Computed values

r2SCAN meta-GGA run on Ni1 Si2 Y2 [C2/m, #12] finished: μ_0M = 0.080 T, spin polarization of the density of states at the Fermi level = 35 %
r2SCAN meta-GGA run on Co3 Zn4 [I4/mmm, #139] finished: μ_0M = 0.67 T, spin polarization of the density of states at the Fermi level = -30 %
r2SCAN meta-GGA run on Cr2 Se6 Tl3 V1 [C2/m, #12] finished: μ_0M = 0.33 T, spin polarization of the density of states at the Fermi level = 84 %
r2SCAN+rVV10 run on Mo1 Nb4 S10 [R3m, #160] finished: μ_0M = 0.13 T, spin polarization of the density of states at the Fermi level = -75 %
r2SCAN meta-GGA run on Cr1 Ni6 Rh1 [P-6m2, #187] finished: μ_0M = 1.11 T, spin polarization of the density of states at the Fermi level = -22 %
r2SCAN meta-GGA run on Fe1 Hf1 Mg2 Rh4 [P4/mmm, #123] finished: μ_0M = 0.42 T, spin polarization of the density of states at the Fermi level = 4 %
r2SCAN meta-GGA run on Ce5 Sn3 [P6_3/mcm, #193] finished: μ_0M = 0.36 T, spin polarization of the density of states at the Fermi level = 95 %
r2SCAN+U run on Br6 Ca1 Cs1 U1 [P-31c, #163] finished: μ_0M = 0.088 T
r2SCAN meta-GGA run on PaF4 [P-421c] finished: μ_0M = 0.17 T
r2SCAN+U run on V5W3O20 [P1] finished: μ_0M = 0.098 T
r2SCAN+U run on F6 In1 K2 Mo1 [Pmmn, #59] finished: μ_0M = 0.17 T
r2SCAN+rVV10 run on CeSCl [Pbca] finished: μ_0M = 0.15 T
r2SCAN meta-GGA run on Ni8 Zr1 [I4/mmm, #139] finished: μ_0M = 0.38 T, spin polarization of the density of states at the Fermi level = -72 %
r2SCAN meta-GGA run on Al3 Pd1 Ti2 [P6_3/mmc, #194] finished: μ_0M = 0.32 T, spin polarization of the density of states at the Fermi level = -28 %
r2SCAN+rVV10 run on Cl6 In1 K2 Pu1 [P2_1/c, #14] finished: μ_0M = 0.19 T
r2SCAN+U+rVV10 run on Br6 Sr1 Ti1 Tl1 [Cc, #9] finished: μ_0M = 0.043 T
r2SCAN meta-GGA run on Al8 Eu3 La1 [R3m, #160] finished: μ_0M = 0.32 T, spin polarization of the density of states at the Fermi level = 12 %
r2SCAN+rVV10 run on RbMgUTe3 [P21/m] finished: μ_0M = 0.15 T
r2SCAN+U run on K2GeVF6 [P-1] finished: μ_0M = 0.23 T
r2SCAN meta-GGA run on Fe8 Hf3 Mn1 [R3m, #160] finished: μ_0M = 1.32 T, spin polarization of the density of states at the Fermi level = 5 %
r2SCAN+U run on cobalt dioxide [Pbcn, #60] finished: μ_0M = 0.46 T, spin polarization of the density of states at the Fermi level = -100 %
r2SCAN meta-GGA run on Pd1 Pt2 [I4/mmm, #139] finished: μ_0M = 0.27 T, spin polarization of the density of states at the Fermi level = -31 %
r2SCAN meta-GGA run on Al3 Eu1 Pd2 [P6/mmm, #191] finished: μ_0M = 0.76 T, spin polarization of the density of states at the Fermi level = 47 %
r2SCAN+rVV10 run on Rb3Mg2US6 [C2/m] finished: μ_0M = 0.039 T
r2SCAN meta-GGA run on Bi1 Mg1 Mn1 O6 [P-1, #2] finished: μ_0M = 0.12 T
r2SCAN+rVV10 run on Ga1 Ni1 Te2 [I-42d, #122] finished: μ_0M = 0.056 T, spin polarization of the density of states at the Fermi level = -26 %
r2SCAN+U run on Co3 F12 Rb2 Zn1 [P-1, #2] finished: μ_0M = 0.13 T
r2SCAN+rVV10 run on Mn2 Pd1 Te4 [Fd-3m, #227] finished: μ_0M = 0.42 T, spin polarization of the density of states at the Fermi level = 51 %
r2SCAN+U run on Co1 Cr1 Cu1 O4 [P4_122, #91] finished: μ_0M = 0.34 T
r2SCAN meta-GGA run on La2 N1 Ni1 Pd1 [P4/mmm, #123] finished: μ_0M = 0.048 T, spin polarization of the density of states at the Fermi level = -12 %
r2SCAN meta-GGA run on Zr4TiZn [Cmmm] finished: μ_0M = 0.27 T, spin polarization of the density of states at the Fermi level = 14 %
r2SCAN meta-GGA run on Co1 Fe6 [R-3m, #166] finished: μ_0M = 2.53 T, spin polarization of the density of states at the Fermi level = -60 %